c-Si, S_Si–Se_Si complex, μ_tot(q = +1) = 1 μB, μ_tot(q = 0) = 0 μB by HSE06 (remark: depends on the cell's size) → donor level (+1/0) above E_v 1.02 eV, donor level (+1/0) below E_c 0.12 eV
initially adsorbate-free CoSi2(111) with an outermost Si-Co-Si trilayer, bearing 12.8 adsorbed Br atoms per nm², 1.10 nm² supercell by r2SCAN+rVV10 (remark: a rebuilt layer, which a real surface needn't reach) → n_bb,broken per simulation cell 9
wet-etch step in which aqueous H3PO4 breaks the Sn-O bond of Sn(OH)3-OZn(OH)(H2O)2 (cluster model of an IGZO- or ITO-type oxide of In, Ga, Zn or Sn), 3 additional explicit water molecules, 1 M etchant, pathway in which the metal first binds the incoming group by ωB97M-V/C-PCM//B3LYP-D4 (remark: this method missed its lab check; in ωB97M-V/SMD it lies below a neighboring minimum, so is no barrier from that side; includes the metal's uptake of water; the metal may hold too few waters; forms with a further bridge, which can be much lower, were left out) → relative free energy of the second transition structure (H transfer) at 25 °C, with the sum of the isolated reactants set to zero -144.8 kJ mol⁻¹
bare wurtzite ZnO(10-10), ordered monolayer of the phosphonic acid C6H2F5O3P (R-PO(OH)2 → RPO3H* + H*, R = pentafluorophenyl, H* on a surface anion), 3.98 molecules per nm², 2 per cell by optB88-vdW on rev-vdW-DF2 geometries (remark: this kind of calculation missed its lab check; such changes were mostly too negative; protons moved, so the layer isn't quite the equation's product) → ΔWF upon coating (vacuum-level offset, band bending not included) 1.13 eV